Calculated properties

- ordered AgInTe1.5S0.5 (C2): r²SCAN+rVV10 and r²SCAN (remark: signs depend on the cell's orientation) piezoelectric stress coefficient (e34) 0.11 C/m², piezoelectric stress coefficient (e36) 0.09 C/m²